Calculated properties

* Sc2SbS (R-3m, no. 166): r²SCAN mass per unit volume 4.75 g/cm³, formation energy ΔEcp relative to the most competing phases 75 meV per atom, crystal binding energy relative to isolated atoms 4.94 eV/atom, total DOS at the Fermi energy 0.47 per eV per atom
* ZrNiAu (I4mm, no. 107): r²SCAN mass per unit volume 11.61 g/cm³, formation energy ΔEcp relative to the most competing phases 39 meV per atom, crystal binding energy relative to isolated atoms 5.09 eV/atom, total DOS at the Fermi energy 0.39 per eV per atom
* Nb3Te (P4/nmm): r²SCAN mass per unit volume 7.95 g/cm³, formation energy ΔEcp relative to the most competing phases 15 meV per atom, crystal binding energy relative to isolated atoms 5.64 eV/atom, total DOS at the Fermi energy 0.75 per eV per atom
* Zr6CoBi2 (P-62m, no. 189): r²SCAN mass per unit volume 8.57 g/cm³, formation energy ΔEcp relative to the most competing phases -42 meV per atom, crystal binding energy relative to isolated atoms 5.22 eV/atom, total DOS at the Fermi energy 0.66 per eV per atom
* Be15InGe16P32 (P-4): HSE mass per unit volume 3.53 g/cm³, formation energy ΔEcp relative to the most competing phases 23 meV per atom
* W31Ga (Fm-3m, no. 225): r²SCAN mass per unit volume 18.88 g/cm³, formation energy ΔEcp relative to the most competing phases 24 meV per atom, crystal binding energy relative to isolated atoms 7.79 eV/atom, total DOS at the Fermi energy 0.39 per eV per atom
* Y2InSn3 (Amm2, no. 38): r²SCAN mass per unit volume 6.87 g/cm³, formation energy ΔEcp relative to the most competing phases 25 meV per atom, crystal binding energy relative to isolated atoms 4.02 eV/atom, total DOS at the Fermi energy 0.52 per eV per atom
* Fe6Ga2Al (P-3m1): r²SCAN mass per unit volume 7.49 g/cm³, formation energy ΔEcp relative to the most competing phases 3 meV per atom, crystal binding energy relative to isolated atoms 4.30 eV/atom, total DOS at the Fermi energy 0.32 per eV per atom
* Zr2Cd3In3 (Pmmm, no. 47): r²SCAN mass per unit volume 8.39 g/cm³, formation energy ΔEcp relative to the most competing phases -13 meV per atom, crystal binding energy relative to isolated atoms 3.04 eV/atom, total DOS at the Fermi energy 0.29 per eV per atom
* Y11NbF36 (P1): r²SCAN mass per unit volume 5.30 g/cm³, formation energy ΔEcp relative to the most competing phases 53 meV per atom, crystal binding energy relative to isolated atoms 6.06 eV/atom
* Na2MgGeO4 (Pc): r²SCAN mass per unit volume 3.22 g/cm³, formation energy ΔEcp relative to the most competing phases -6 meV per atom, crystal binding energy relative to isolated atoms 4.60 eV/atom
* InSnTe2 (R-3m, no. 166): r²SCAN mass per unit volume 6.49 g/cm³, formation energy ΔEcp relative to the most competing phases 63 meV per atom, crystal binding energy relative to isolated atoms 2.86 eV/atom, total DOS at the Fermi energy 0.45 per eV per atom